First-principles data

Task: estimate the Boltzmann equation in r2SCAN, with Mg's mass set to 112.4 result for magnesium polonide (MgPo) (F-43m, cubic) (temperature: 300, mass of: Mg, mass: 112.4).
Answer: off-diagonal share of the phonon thermal conductivity at room temperature from r2SCAN Boltzmann transport with one atomic species assigned a different mass 1 %, r2SCAN BTE 4ph share of heat-carrying phonon scattering at room temperature with mass substitution on one element 32 %, phonon mean free path at 50% cumulative lattice thermal conductivity at room temperature (BTE, r2SCAN, one element's mass changed) 232.8 nm, κ<sub>ph</sub>,a (300 K, r2SCAN BTE, modified mass for one atomic species) 7.59 W/m-K, b-axis lattice thermal conductivity at room temperature (BTE, r2SCAN) with the atomic mass of one element changed 7.59 W/m-K and c-axis lattice thermal conductivity at room temperature from the Boltzmann transport equation in r2SCAN with the atomic mass of one element altered 7.59 W/m-K